Calculations on NaAgYInI6 (R3) with HSE06 (remark: doubtful) yield an average electron effective mass of 0.92 m_0.
With PBEsol, we obtain for Bi2GeO5 (Cmc21) (+3% biaxial strain in the (001) plane) a frequency of the lowest Γ-point optical mode (negative values denote imaginary frequencies) of 38.20 cm⁻¹, an average ε_∞ of 5.345 and an orientationally averaged refractive index in the long-wavelength limit of 2.312.
Calculations on Hf2MnRh (P4/mmm) (uniaxial [110] strain of -1.6%) with PBEsol yield a DOS near E_F (about ±0.2 eV) of 0.292 states/eV per atom, a ⟨v_F⟩ of 3.804 10⁵ m/s, an E(ε) − E(0) of 2.541 meV per atom and a σ (uniaxial, tension positive) of -3.186 GPa.
With LDA, we obtain for Zr2VB4 (Immm) (remark: doubtful: it includes the strain energy of another functional's geometry) an enthalpy of formation of -0.72 eV/atom.